Calculated properties

compound & case & method & remark & ¹⁷O C_Q [MHz] \\
\hline
underdense amorphous InGaZnO₄ of density 5.24 g/cm³ & O atom (bonded to 1 In and 2 Zn; to 2 In and 2 Zn without the defect; 1.74 Å from the defect) at an O vacancy holding two H (charge +2; as one H on metal and a hydroxyl; the missing O was bonded to 2 In and 2 Zn; nearest metals Zn at 1.9 Å, Zn at 2.0 Å, In at 2.3 Å, In at 2.7 Å and Ga at 3.5 Å) & LAK on r2SCAN geometries & such values missed their lab check; a learned potential made the glass; the sign means little, as η is near 1 & 3.74 \\